Calculated properties

amorphous InGaZnO$_4$ (a-InGaZnO$_4$), O atom (bonded to 1 Ga and 2 Zn; 2.93 Å from the defect) at an O vacancy (charge 0; the missing O was bonded to 2 Ga and 1 Zn; nearest metals In at 2.1 Å, Zn at 2.1 Å, Ga at 2.2 Å, Ga at 2.9 Å and In at 3.2 Å) / r2SCAN (remark: such values missed their lab check; a learned potential made the glass) / quadrupole coupling C_Q of ¹⁷O: 5.44 MHz / field-gradient asymmetry η: 0.67